Simulation summary

DFT (LDA) run on orthorhombic Pbcn HfO2, fully relaxed cell finished: shortest edge of the pseudocubic cell = 4.881 Å, middle edge of the pseudocubic cell = 5.148 Å, longest edge of the pseudocubic cell = 5.647 Å
HSE06 + transition-state theory with a kT/h prefactor run on a Si dangling bond (backed by two N and one O) near the interface of Si2N2O on Si(001), 3.4 Å into the amorphous Si2N2O from interface 2, total charge +1, reaction: Si-H + H on an anion → bare Si + H2 (remark: one path at one site in one model; the bonds that change differ from those named; not checked against measurements) finished: log10 of the zero-point-corrected reverse rate per second (at 125 °C) = 3.4, log10 of the zero-point-corrected reverse rate per second (at 400 °C) = 7.5
HSE06 on r2SCAN+rVV10 geometries run on Ga0.75Sc0.25N (wurtzite), In content 16.7% of cation sites, zero external stress, single Ga28Sc12In8N48 SQS cell, lowest-lying free (unconstrained) switching path found, 48-f.u. cell finished: calculated band gap (at the transition state) = 2.77 eV
DFT (r2SCAN) run on amorphous InGaZnO4 (cooled at 3 K/ps), O atom (bonded to 3 Ga and 1 Zn; 2.73 Å from the defect) at interstitial H (charge -1; as H on metal; nearest metals Zn at 1.6 Å, Zn at 1.9 Å, In at 2.5 Å, Zn at 2.7 Å and In at 2.8 Å) (remark: not checked against measurements; a learned potential made the glass; usually not the lowest form at this charge; includes a lasting rearrangement of the glass; without the cell's charged background, about 0.2 eV higher per unit of positive charge; with the core hole its sign may differ) finished: initial-state O 1s binding-energy shift (relative to its element's mean in the defect-free film) = 0.46 eV, initial-state O 1s binding-energy shift (relative to the same atom without the defect) = -0.10 eV
rev-vdW-DF2//r2SCAN+rVV10 run on SiH4/α-cristobalite SiO2(101) with 4.9 OCH3 nm⁻², molecular adsorption, coverage 0.61 nm⁻² (remark: not checked against measurements) finished: adsorption energy (negative if bound) = -0.20 eV
DFT (r2SCAN) run on hydrogen interstitial defect in a-Ga-Zn-O, Ga/Zn = 2/1, simulation cell of 168 atoms, sample ID 3, Fermi level at the conduction band bottom, energies vs. ½H2 (remark: a learned potential made the glass; the activation energy is too high, to judge by measurements) finished: lowest formation energy plus long-range migration barrier (charge +1) = 0.62 eV
optB88-vdW//rev-vdW-DF2 run on decomposition of surface-bound CH3CH2CH2CH2 to surface-bound CH3CH2CHCH2 and hydrogen adatom on Rh(211) (remark: not checked against measurements) finished: reaction energy (each species adsorbed separately) = -0.43 eV
rev-vdW-DF2 run on an adlayer of SiH3 on Ni/Si-terminated NiSi(010) (axes b < a < c), 1.16 nm² cell finished: work function (3.5 per nm²) = 4.65 eV, mean Bader charge per adsorbate (3.5 per nm²) = -0.03 e, work function (4.3 per nm²) = 4.54 eV, mean Bader charge per adsorbate (4.3 per nm²) = -0.09 e, work function (5.2 per nm²) = 4.61 eV, mean Bader charge per adsorbate (5.2 per nm²) = -0.08 e
HSE06 ΔSCF on r2SCAN geometries run on a-GaZnO (Ga:Zn = 1:2), O atom (neighbours Ga at 1.82 Å (which has 4 O), Zn at 2.00 Å (4 O), Zn at 2.09 Å (5 O), Ga at 2.14 Å (5 O); 3.15 Å from the defect) at an O vacancy holding two H (charge 0; as two H on metals; the missing O was bonded to 2 Ga and 1 Zn; nearest metals Ga at 1.8 Å, Zn at 2.0 Å, Zn at 2.5 Å, Zn at 2.6 Å and Zn at 3.5 Å) (remark: not checked against measurements; a learned potential made the glass; includes a lasting rearrangement of the glass) finished: core-level O 1s binding-energy shift (relative to its element's mean in the defect-free film) = 0.09 eV
ωB97M-V/SMD//B3LYP-D4 run on third intermediate in the aqueous cleavage of the Si-O bond of Si(OH)2F-OSiH3 (a cluster model of SiO2) by water, 3 further explicit waters, in pure water, associative path; at this point: adduct finished: Si-O Wiberg bond order (bond to the leaving group) = 0.38, intrinsic atomic orbital charge on the central Si = 1.93 e, intrinsic atomic orbital charge on the leaving O = -0.85 e
RPBE run on a single Ru adatom on Ru(0001) with Pb in a quarter of its top layer (remark: not checked against measurements; the adatom is metastable, as it's lower once it enters or rearranges the surface; the added element's arrangement is assumed) finished: hopping diffusion barrier in the easiest direction = 1.139 eV, barrier for exchange with a surface atom = 1.289 eV
r2SCAN+rVV10 run on fully passivated Si(100)-2×1 with one OH on each dimer atom along one side of the row and one H on each along the other, band of the umbrella of CH3 bonded to C (mixed with the wag of CH2 bonded to C and N; 3 modes per cell) at the reacting site after the step O-H* + Hf(NEtMe)4 → O-Hf(NEtMe)3* + HNEtMe, 1.2 nm² supercell (remark: the product may have lower forms) finished: harmonic wavenumber of the band's lowest mode = 1379 cm-1, harmonic wavenumber of the band's highest mode = 1397 cm-1, harmonic wavenumber (as seen by a field normal to the surface) = 1394 cm-1, harmonic wavenumber (as seen by a field parallel to the surface) = 1381 cm-1
ωB97M-V/SMD//B3LYP-D4 run on the aqueous cleavage of the In-N bond of In(OH)2(H2O)-NH2 (a cluster model of InN) by OH⁻, 3 further explicit waters, etchant at 1 mol/L, hydrolysis (remark: this method missed its lab check; the metal has fewer neighbors than in many solids, so may react far more easily than its film; the metal may hold too few waters; ωB97M-V's barriers on metals are below measured ones) finished: gas-phase electronic part of the Gibbs energy barrier at 25 °C = 27.1 kJ/mol, continuum solvation part of the Gibbs energy barrier at 25 °C = 9.6 kJ/mol, zero-point part of the Gibbs energy barrier at 25 °C = -4.6 kJ/mol, thermal enthalpy part of the Gibbs energy barrier at 25 °C = 1.2 kJ/mol, entropic (-TΔS) part of the Gibbs energy barrier at 25 °C = -5.4 kJ/mol
DFT (r2SCAN) run on Nb (space group Im-3m), free-standing (110) nanofilm (thickness 0.7 nm), number of atomic layers N = 3 finished: density of states at the Fermi level = 1.18 states/(eV atom)
LAK on r2SCAN geometries run on amorphous In-Ga-Zn-O (In:Ga:Zn = 2:1:1), O atom (bonded to 3 In and 1 Ga; 3.57 Å from the defect) at interstitial H (charge -1; as a hydroxyl; nearest metals Ga at 2.5 Å, Ga at 2.6 Å, In at 2.8 Å, Ga at 3.1 Å and Ga at 3.1 Å) (remark: such values missed their lab check; a learned potential made the glass; it may ionize in a larger cell; metals trap two of the electrons, and in HSE06 such forms are almost never as stable as charge +1; includes a lasting rearrangement of the glass) finished: quadrupole coupling C_Q of ¹⁷O = -3.04 MHz
ωB97M(2)//PBE0-D3(BJ) run on the gas-phase reaction YCp2(nPr) → YCp2 + nPr (remark: not checked against measurements) finished: bond dissociation enthalpy at 298 K = 281.2 kJ/mol
PBEsol ΔSCF on r2SCAN+rVV10 geometries run on bare Mo(110) slab, Si atom (bonded to 4 Cl) of intact adsorbed SiCl4, surface concentration Γ = 0.89 nm⁻² (remark: not checked against measurements; at best metastable, as a reacted form is lower) finished: core-level Si 2p3/2 binding-energy shift (relative to Si bonded to 4 Cl in gaseous SiCl4, after adding the adsorbate-free surface's work function) = -2.26 eV
hybrid DFT (HSE06) run on near-interface V_O at the 4H-SiC(0001)/Al2O3 interface, a-Al2O3/4H-SiC(000-1) C-face, interface 2, 1.8 Å into the a-Al2O3, site bonded to 3 Al (remark: one site in one model; this method missed its lab check) finished: transition level above valence band of 4H-SiC (+1/0) = 1.18 eV, transition level below conduction band of 4H-SiC (+1/0) = 1.96 eV, transition level above valence band of amorphous Al2O3 (+1/0) = 3.46 eV, transition level below conduction band of amorphous Al2O3 (+1/0) = 1.98 eV
r2SCAN+rVV10 run on Si4O5N2 (amorphous), one N2 molecule, at one cell's bottleneck, in a ring of 6 Si, 3 N and 3 O atoms, centred 2.06 Å from the nearest atom of the undisturbed glass, closest contact N to N 2.38 Å, at the transition state (remark: a learned potential made the glass) finished: Bader charge of the molecule = -0.11 e, bond length in the molecule = 1.114 Å, largest displacement of an atom of the glass = 0.53 Å, strain energy of the glass = 0.92 eV
transition-state theory on CCSD(T)//PBE0-D3(BJ) run on gas-phase reaction SiHMe(OEt)2 + HF → SiHMeF(OEt) + EtOH (remark: not checked against measurements; the barrier from the reactants' complex may be much higher) finished: log10 of the rate per molecule in s⁻¹ under 100 Pa of the co-reactant (200 °C) = -4.2, log10 of the rate per molecule in s⁻¹ under 100 Pa of the co-reactant (300 °C) = -3.1, log10 of the rate per molecule in s⁻¹ under 100 Pa of the co-reactant (400 °C) = -2.3
optB88-vdW//r2SCAN+rVV10 run on a-Al2O3 (7.2 OH/nm²), reaction O-H* + Ru(tmm)(CO)3 → O-Ru(CO)3(tmm·H)* (Ru(tmm)(CO)3 = tricarbonyl(trimethylenemethane)ruthenium) at a full inhibitor layer of acetic acid (bound by AcOH + OH* → C2H3O2* + H2O; 5.4 per nm²), less one molecule per cell,, 1.11 nm² surface unit cell (remark: not checked against measurements; one patch of a glass that a learned potential made; the reference layer relaxed to a lower form; the slab has a lower form) finished: transition-state energy (relative to the separated reactants) = 1.08 eV, activation barrier (from the adsorbed state) = 1.85 eV, shift of the transition-state energy by the inhibitor (inhibited less uninhibited surface, each at its best site) = 0.69 eV, reaction energy (from the separated reactants to the adsorbed products) = 0.60 eV
r2SCAN + Boltzmann transport run on LuNi4B (space group P6/mmm) (remark: this method missed its lab check) finished: phonon-limited resistivity at 373 K (along a) = 34.2 μΩ cm, phonon-limited resistivity at 373 K (along c) = 13.1 μΩ cm, phonon-limited resistivity at 373 K (averaged over directions) = 22.3 μΩ cm
r2SCAN + SOC + Boltzmann transport with a constant mean free path run on BaPdSi3 (space group I4mm), r2SCAN structure (remark: the same calculation in r2SCAN missed its lab check) finished: apparent carrier density from the size of the mean Hall coefficient at 295 K = 14.7 ×10²² cm⁻³, Hall mobility at 295 K per nm of mean free path = 0.274 cm²/(V s)
harmonic transition-state theory on r2SCAN+rVV10//rev-vdW-DF2 run on HCN(ads) → CN(ads) + H(ads) on Al-terminated RuAl(100) (remark: the same calculation in rev-vdW-DF2 missed its lab check on barriers; the saddle has no imaginary mode on a rigid slab) finished: log10 of the forward rate constant in s⁻¹ (200 °C) = 2.0, log10 of the forward rate constant in s⁻¹ (300 °C) = 4.1, log10 of the forward rate constant in s⁻¹ (400 °C) = 5.6, log10 of the backward rate constant in s⁻¹ (300 °C, per site at unit coverages) = 4.6, log10 of the reaction probability per collision from the gas (300 °C) = -0.1
DFT-PBEsol run on alpha-Ti3SiC2 (remark: not checked against measurements) finished: ballistic conductance per area (across the (0001) plane) = 0.454 ×10¹⁵ S/m², ballistic conductance per area (across the (10-10) plane) = 0.463 ×10¹⁵ S/m², ballistic conductance per area (across the (11-20) plane) = 0.464 ×10¹⁵ S/m², ballistic conductance per area (across the (10-11) plane) = 0.473 ×10¹⁵ S/m², ballistic conductance per area (mean over all planes) = 0.489 ×10¹⁵ S/m²
ωB97M(2)//PBE0-D3(BJ) run on gas-phase reaction [InCl2(SMe)]2 → 2 InCl2(SMe) (remark: not checked against measurements) finished: dissociation enthalpy at 298 K = 177.6 kJ/mol
HSE06 on r2SCAN+rVV10 geometries run on (La, Ta) co-doped monoclinic HfO2 (P21/c) with 6.25% La and 6.25% Ta on the cation sites, relaxed lattice parameters and positions (zero stress), one Hf28La2Ta2O64 SQS, no configurational averaging (remark: not checked against measurements) finished: calculated band gap (counting any defect levels) = 5.21 eV
r2SCAN+rVV10 run on 3-cation-layer α-Ga2O3(11-20) slab (corundum, R-3c) in vacuum, indexed with a = 5.0 Å, b = 5.0 Å, c = 13.4 Å, no adsorbates (remark: not checked against measurements; it may have no barrier to the lower form; only metastable) finished: effective coordination number in cation layer 1 (counted from the surface, mean of both faces) = 4.5, effective coordination number in cation layer 2 (counted from the surface, mean of both faces) = 5.4
CCSD(T)//ωB97X-D3(BJ) run on CuI-loss channel in gas-phase electron ionization of (CuI)2 yielding CuI⁺ and 2 electrons (remark: not checked against measurements; includes a large, rough spin-orbit shift) finished: thermochemical threshold energy at 0 K = 11.31 eV
PBEsol ΔSCF on r2SCAN geometries run on ordered Hf0.5Zr0.5O2 (space group Pc), hafnium-site aluminum neighboring an oxygen vacancy defect, polar orthorhombic phase, Hf and Zr in alternate (001) planes, charge -1, on the O site with 2 Hf at 2.13 to 2.25 Å and 2 Zr at 2.13 to 2.26 Å, atom: Al with 6 O at 1.90 to 2.15 Å, part of the defect (remark: such values missed their lab check, which had only other elements) finished: core-level Al 2p binding-energy shift (relative to Al on Hf's site at charge -1) = -0.28 eV
DFT (r2SCAN) run on wurtzite GaN (space group P63mc), Os on Ga's site, net spin 0 μB at charge +1 and 1 μB at charge 0 (remark: one charge would lose its carrier to a band; from an extrapolated curve; such barriers missed their lab check, and real ones can be far lower) finished: Marcus capture barrier (electron capture at charge +1) = 0.15 eV, Marcus capture barrier (hole capture at charge 0) = 1.41 eV
r2SCAN ΔSCF on HSE06 geometries run on amorphous Al2O3 film on amorphous SiO2, Al atom (bonded to 1 H at 1.66 Å and 5 O at 1.84 to 2.23 Å; bonded to the added H; 2.0 Å into the amorphous Al2O3 from the interface) at interstitial H (charge -1; 1.5 Å into the amorphous Al2O3 from the interface) in a stack (remark: atoms' shifts narrowly missed their lab check; one small model of the interface; the frozen core made Al's shifts 12% off in test molecules) finished: core-level Al 2p binding-energy shift (relative to the mean line inside the amorphous Al2O3 without the defect) = -0.57 eV